DFT results

Compound & Space group & Case & Theory & Remark & Result \\
\hline
β-silicon nitride & - & oxygen–oxygen complex (O_i–O_i), charge -2, on the N site with 3 Si at 1.73 to 1.74 Å & r2SCAN & such values missed their lab check & initial-state chemical shift of the nitrogen 1s binding energy for one atom 1.4 Å from the centre of the defect, referenced to the perfect lattice -1.27 eV; initial-state Si 2p ΔBE referenced to the defect-free host (1 atom, distance to defect center 1.7 Å, algebraic minimum over 2 nonequivalent sites at that distance) -1.96 eV; Si 2p BE(defective) − BE(pristine), initial state only, single atom, higher-valued of 2 kinds of site at 1.7 Å from the defect centre -1.15 eV; initial-state chemical shift of the silicon 2p binding energy for one atom 1.8 Å from the centre of the defect, referenced to the perfect lattice -0.99 eV; initial-state N 1s core-level shift (CLS, binding-energy scale) from the perfect lattice for one atom in the shell 2.9 Å from the defect center, ranked 3rd of the shell's 3 site classes by decreasing value -1.28 eV; N 1s BE shift vs. defect-free bulk in the initial-state approximation (single atom 2.9 Å from the defect centre, 2nd highest in value of 3 environments at this distance) -1.19 eV \\
m-ZrO2 (-111) slab in vacuum (P21/c, 5 cation layers) & - & with 5 H2O taken up on each face per 44 Å² cell & PBEsol on r2SCAN+rVV10 geometries & the same calculation in r2SCAN+rVV10 missed its lab check & E_surf (mean of both faces, relative to the crystal and free H2O at 0 K) -0.8 J/m2; adsorption energy per H2O relative to the bare film (negative if favorable) -1.055 eV \\
α-alumina & No. 167 & aluminum-site gadolinium & HSE06 & a charge may not be stable & emission FWHM at room temperature for electron capture in charge state +1 0.90 eV \\
amorphous SiO2 with 4.1 OH/nm² & - & reaction O-H* + Ru(chd)(CO)3 → O-Ru(CO)3(chd·H)* (Ru(chd)(CO)3 = tricarbonyl(1,3-cyclohexadiene)ruthenium) at a full inhibitor layer of acetic acid (bound by AcOH + OH* → C2H3O2* + H2O; 3.4 per nm²), 1.45 nm² cell, gas at 10 Pa & transition-state theory on r2SCAN+rVV10 & not checked against measurements; one patch of a glass that a learned potential made; the product can fall back, so it assumes a further step that takes 1 s; the slab has a lower form; with estimated vibrations & log10 of the net rate per site in s⁻¹ at 150 °C, ignoring competing reactions -31.7; log10 of the net rate per site in s⁻¹ at 250 °C, ignoring competing reactions -28.5; log10 of the net rate per site in s⁻¹ at 350 °C, ignoring competing reactions -26.4 \\
CH2ICH* on Ru(0001) & - & - & RPBE//rev-vdW-DF2 & the same calculation in rev-vdW-DF2 missed its lab check; some starts fell apart, so it may be short-lived & energy of formation from CH4(g), HI(g) and H2(g) 2.07 eV \\
hydrolytic breaking of the Si-Si bond by aqueous acid (H3O⁺) in silicon modeled as the cluster SiH(SiH3)(OH)-SiH3 & - & 3 further explicit waters, etchant at 1 mol/L, associative path & ωB97M-V/SMD//B3LYP-D4 & this method missed its lab check; probably too high, as the hydronium must stay beside the bond & maximum Gibbs energy rise from the reactants or any minimum to a later transition state at 25 °C 153.3 kJ/mol; log10 of the Eyring rate constant per bond (s⁻¹) at 25 °C and 1 M etchant -14.1; Eyring log(k2/M⁻¹ s⁻¹) per bond at 25 °C and infinite dilution -14.1 \\
AlZr & No. 63 & nitrogen displaced off-center from the aluminum lattice site & PBEsol & not checked against measurements; may depend on the cell's size & formation energy above that of the most favorable N site, at the Zr-rich extreme where the formation energy of a native defect falls to zero 1.20 eV; formation energy above that of the most favorable N site, at the Al-rich extreme where the formation energy of a native defect falls to zero 2.34 eV; E_f − E_f,min for N sites at mid-range chemical potentials 1.77 eV \\
Al3Sc & - & open step along [11-2] on the (111) surface, L12 structure, unreconstructed, one layer high & LDA on rescaled PBEsol geometries & the same calculation in r2SCAN+rVV10 missed its lab check & ratio of step energies (this one's per length to that of the A step (close-packed, with a square microfacet)) 1.38 \\
clean molybdenum (110) surface & - & reaction C4H10N* → C4H9N + H* at a full inhibitor layer of butylamine (bound by BuNH2 → C4H10N* + ½ H2; 5.9 per nm²), 1.54 nm² cell & transition-state theory on r2SCAN+rVV10 & this method missed its lab check on layers' densities and losses & Ea for desorption of the gaseous product (Arrhenius, 250 °C) 2.19 eV; log10(A_des / s⁻¹) for the gaseous product at 250 °C 19.4; log10 k in s⁻¹ for the product desorption step at 250 °C -1.7 \\
amorphous In-Ga-Zn oxide (In:Ga:Zn = 1:1:2) & - & O atom (bonded to 1 In and 3 Zn at 1.97 to 2.25 Å), defect-free, quenched sample 3 & LAK on r2SCAN geometries & such values missed their lab check; a learned potential made the glass & C_Q(¹⁷O) -4.35 MHz \\
bare Co(0001) substrate & - & ordered monolayer of the carboxylic acid C3H6O2 (R-COOH → RCOO* + ½ H2, R = ethyl), 3.81 molecules per nm², 1 per cell & r2SCAN+rVV10 on rev-vdW-DF2 geometries & not checked against measurements; uncertain by about 0.2 μB & spin moment of the ferromagnetic slab after coating minus that before 0.4 μB per molecule \\
gas-phase unimolecular decomposition of the CoF(CO)2 cation to the CoF(CO) cation and neutral CO & - & - & ωB97M-V//ωB97X-D3(BJ) & not checked against measurements & dissociation energy (T = 0 K) 1.16 eV \\
wurtzite AlN with In on 8.33% of the cation sites, with the dopants filling whole columns along c & - & stress-free, Al44In4N48 cell & HSE06 & the same calculation in r2SCAN+rVV10 missed its lab check & piezoelectric coupling coefficient kt^2 6.3 % \\
rhombohedral antimony telluride & No. 166 & fluorine interstitial defect, with the pure elements as reservoirs & HSE06 & an unsure finite-size correction; a lower state may be missing; not checked against measurements & energy of defect formation with the Fermi level at the gap centre -2.29 eV; energetically most favorable charge state, Fermi level halfway between VBM and CBM -1 e; formation energy E_f of the defect with charge -1 for a Fermi level at the top of the valence band -2.08 eV \\
copper & No. 225 & molybdenum as a solute on the (100) face, unreconstructed, with the step along [011], on the vicinal (9 -1 1) surface with terraces 11.4 Å wide, one Mo per 7.6 Å of step, with Mo in place of a top-layer Cu atom at the step's foot & RPBE on rescaled PBEsol geometries & relaxed with another moment than this method's & magnetic moment on the Mo atom 1.6 μ_B \\
Σ41 (443)[1-10] symmetric tilt grain boundary in fcc Ir & - & - & RPBE & not checked against measurements; a lower structure may exist; the cut leaves faces that lie above the crystal's plain ones & W_sep 3.94 J/m2 \\
CuAu-type GaInAs2 & - & arsenic self-interstitial, In and Ga in alternate (001) planes (the real alloy is mostly random), charge +1, atom: In with 4 As at 2.63 to 2.69 Å, 4.1 Å from the defect & r2SCAN & - & ground-state q_Bader(In) 0.70 e; defect-induced change in the Bader charge on indium -0.01 e \\
amorphous phase of In-Ga-Zn-O with 10:1:1 cation stoichiometry & - & O atom (bonded to 4 In at 2.10 to 2.19 Å), defect-free, quenched sample 3 & LAK on r2SCAN geometries & such values missed their lab check; a learned potential made the glass & C_Q(¹⁷O) -1.80 MHz \\
H-covered Ge(111) with one adatom bound to each topmost Ge & - & etch step (*Ge)3GeH + H2O(g) → (*Ge)2GeH(OH) + *GeH (H2O breaking the Ge-Ge back bond), 1.25 nm² cell & HSE06-D3(BJ)//r2SCAN+rVV10 with a ωB97M-V cluster correction & r2SCAN+rVV10 missed its lab check on barriers & activation barrier relative to the adsorbed reactants 2.17 eV; saddle-point energy relative to the separated-reactant asymptote 2.06 eV; Ea (reverse) 1.12 eV; overall activation barrier ΔE‡ (largest uphill difference between any state and a subsequent one) 2.17 eV \\
O⁻ formation from gaseous IrOF by electron-induced ion-pair dissociation, leaving IrF⁺ & - & - & CCSD(T)//ωB97X-D3(BJ) & not checked against measurements; some of this molecule's thresholds have a large triples correction; includes a large, rough spin-orbit shift & minimum energy thermochemically required for the reaction at 0 K 14.11 eV \\
Hf-substituted wurtzite ZnO (cation-site fraction 2.08%) with compensating cation vacancies (cation-site fraction 2.08%) & - & stress-free, one quasi-random Zn46HfO48 cell, single domain & PBEsol & the same calculation in r2SCAN+rVV10 missed its lab check; the gap is narrow, which makes responses unsure & piezoelectric tensor component d33 14.5 pm/V; piezoelectric tensor component d31 -6.4 pm/V; piezoelectric tensor component d15 -13.1 pm/V; thin-film piezoelectric coefficient d33,f along c, substrate-clamped 7.61 pm/V \\
Li & Im-3m & - & LAK & not checked against measurements & ρ₀ × λ, isotropic constant electron mean free path 9.67 ×10⁻¹⁶ Ω m² \\
perovskite-phase SrTiO3 with Si occupying 1 of the Ti sites in 4 formula units & - & stress-free, space group P4/m, pseudocubic axes a ≤ b ≤ c, single domain at 0 K and fixed strain & LDA & the same calculation in r2SCAN+rVV10 missed its lab check; omits the quantum motion that keeps real SrTiO3 non-polar & differential permittivity along b averaged over fields from −1 to +1 MV/cm 85.2; induced polarization ΔP along b at E = 1 MV/cm 7.45 μC/cm2; volumetric capacitive energy density at 1 MV cm⁻¹ along b 3.57 J/cm³ \\
CO adsorbed on the Si-terminated (10-11) surface of hexagonal MoSi2 & - & - & r2SCAN+rVV10//rev-vdW-DF2 & the same calculation in rev-vdW-DF2 missed its lab check & adsorption energy E_ads (negative = bound) -1.45 eV; energy of formation from CH4(g), H2O(g) and H2(g) 1.62 eV \\